{"compound": "KAu3In4", "space_group": "P4/mmm", "method": "a learned potential", "ΔE from this crystal to the lowest-energy alternative found by structure search (both optimized with a machine-learned interatomic potential) [meV per atom]": -17}
{"compound": "AlInO₃", "space_group": "P6₃/mmc", "system": "temperature: 300", "method": "Boltzmann equation in the hybrid HSE06", "HSE06-BTE ⟨κl⟩ at 300 K [W/m-K]": 27.36, "min. principal κL (300 K, BTE, HSE06) [W/m-K]": 24.50, "κL anisotropy (max/min) at 300 K from the HSE06 phonon BTE": 1.17, "avg. phonon linewidth/frequency (300 K, BTE, HSE06) [%]": 1.08, "coherence fraction κC/κL at 300 K (HSE06, BTE) [%]": 1.03}
{"compound": "La₂O", "space_group": "R3̄m", "method": "r2SCAN, from the optical spectrum", "Drude plasma frequency [eV]": 1.00}
{"compound": "La2Zr2O7", "space_group": "Fd-3m", "method": "HSE06 hybrid DFT", "total magnetic moment per atom [μB/atom]": 0.00}